## hexagonal La-Pd-Pb compound LaPdPb [P-62m]
DFT-r2SCAN results
phonon energy below which half of the resistivity at 77 K lies: 8.8 meV

## tetragonal HfNi2Si2 (hafnium nickel silicide) [I4/mmm]
PBEsol + SOC results
phonon energy below which half of the resistivity at 77 K lies: 15 meV

## Ta5As4 [I4/m]
DFT-r2SCAN results
phonon energy below which half of the resistivity at 77 K lies: 15 meV

## LuNi2Al3 [P6/mmm]
DFT-r2SCAN results
phonon energy below which half of the resistivity at 77 K lies: 12 meV

## Ti2Nb2C3 [C2/m]
DFT-r2SCAN results
phonon energy below which half of the resistivity at 77 K lies: 22 meV

## rhombohedral Zr5C3N2 [R-3m]
DFT-r2SCAN results
phonon energy below which half of the resistivity at 77 K lies: 23 meV

## rhombohedral SrMg2Cu2Ge2 (strontium magnesium copper germanide) [R-3m]
DFT-r2SCAN results
phonon energy below which half of the resistivity at 77 K lies: 14 meV

## orthorhombic Ca2NiSi3 (calcium nickel silicide) [Fmmm]
DFT-r2SCAN results
phonon energy below which half of the resistivity at 77 K lies: 19 meV

## Er3Cu4Si4 [Immm]
DFT-r2SCAN results
phonon energy below which half of the resistivity at 77 K lies: 13 meV

## orthorhombic NaBa2O (sodium barium oxide) [Cmme]
DFT-r2SCAN results
phonon energy below which half of the resistivity at 77 K lies: 8.5 meV

## cubic Ag-Au-Zn compound AgAuZn2 [Fm-3m]
DFT-r2SCAN results
phonon energy below which half of the resistivity at 77 K lies: 6.6 meV

## Sc3Ge7 [Cmmm]
DFT-r2SCAN results
phonon energy below which half of the resistivity at 77 K lies: 14 meV

## ZrCu2P2 [P-3m1]
DFT-r2SCAN results
phonon energy below which half of the resistivity at 77 K lies: 16 meV

## VWMo6 [P4/mmm]
PBEsol + SOC results
phonon energy below which half of the resistivity at 77 K lies: 23 meV

## LaNiZnSn2 [P4/nmm]
PBEsol + SOC results
phonon energy below which half of the resistivity at 77 K lies: 9.1 meV

## Ni3Sn4 [C2/m]
DFT-r2SCAN results
phonon energy below which half of the resistivity at 77 K lies: 14 meV

## MnP-type ZrTe [Pnma]
DFT-r2SCAN results
phonon energy below which half of the resistivity at 77 K lies: 12 meV

## tetragonal Sc-Zr-Zn compound Sc5ZrZn4 [P4/mmm]
DFT-r2SCAN results
phonon energy below which half of the resistivity at 77 K lies: 12 meV

## MgPdAu2 [P4/mmm]
DFT-r2SCAN results
phonon energy below which half of the resistivity at 77 K lies: 9.8 meV

## tetragonal LaPdCuGe2 (lanthanum palladium copper germanide) [I-4m2]
DFT-r2SCAN results
phonon energy below which half of the resistivity at 77 K lies: 10 meV

## cubic Zr6Ni16Ge7 (zirconium nickel germanide) [Fm-3m]
DFT-r2SCAN results
phonon energy below which half of the resistivity at 77 K lies: 18 meV

## NiCu3 [C2/m]
DFT-r2SCAN results
phonon energy below which half of the resistivity at 77 K lies: 19 meV

## rhombohedral Zr2B (zirconium boride) [R-3m]
DFT-r2SCAN results
phonon energy below which half of the resistivity at 77 K lies: 12 meV

## tetragonal Mo5B2P [I4/mcm]
DFT-r2SCAN results
phonon energy below which half of the resistivity at 77 K lies: 15 meV

## tetragonal CaPd2Ge2 (calcium palladium germanide) [I4/mmm]
DFT-r2SCAN results
phonon energy below which half of the resistivity at 77 K lies: 8.2 meV

## tetragonal BaPdSi3 (barium palladium silicide) [I4mm]
DFT-r2SCAN results
phonon energy below which half of the resistivity at 77 K lies: 14 meV

## tetragonal CaCu4P2 (calcium copper phosphide) [P42/mnm]
DFT-r2SCAN results
phonon energy below which half of the resistivity at 77 K lies: 14 meV

## 211 MAX phase Ta2AlC
PBEsol + SOC results
phonon energy below which half of the resistivity at 77 K lies: 17 meV

## monoclinic ordered TiGe0.25Si0.75 [P21/m]
DFT-r2SCAN results
phonon energy below which half of the resistivity at 77 K lies: 22 meV

## MgCu2-type SrAl2
DFT-r2SCAN results
phonon energy below which half of the resistivity at 77 K lies: 18 meV

## orthorhombic Y-In compound Y3In5 [Cmcm]
DFT-r2SCAN results
phonon energy below which half of the resistivity at 77 K lies: 9.6 meV

## orthorhombic Y2HfN3 (yttrium hafnium nitride) [Immm]
PBEsol + SOC results
phonon energy below which half of the resistivity at 77 K lies: 16 meV